| formula | case | functional | remark | result |
|---|---|---|---|---|
| a-InGaZnO4 at a low density of 5.53 g/cm³ | Zn atom (bonded to 4 O; 2.86 Å from the defect) at interstitial H (charge -1; as H on metal; nearest metals Ga at 1.7 Å, Ga at 2.0 Å, Zn at 2.9 Å, Ga at 2.9 Å and Ga at 3.4 Å) | LAK on r2SCAN geometries | such values missed their lab check; a learned potential made the glass; usually not the lowest form at this charge; includes a lasting rearrangement of the glass; the sign means little, as η is near 1 | quadrupole coupling C_Q of ⁶⁷Zn 12.3 MHz |
| a-InZnO (In:Zn = 1:3) | Zn atom (bonded to 4 O; 3.99 Å from the defect) at an O vacancy holding two H (charge 0; as two H on metals; the missing O was bonded to 3 In and 1 Zn; nearest metals In at 2.1 Å, Zn at 2.1 Å, In at 2.2 Å, In at 2.6 Å and Zn at 2.9 Å) | r²SCAN | such values missed their lab check; a learned potential made the glass | quadrupole coupling C_Q of ⁶⁷Zn -11.2 MHz; field-gradient asymmetry η 0.53 |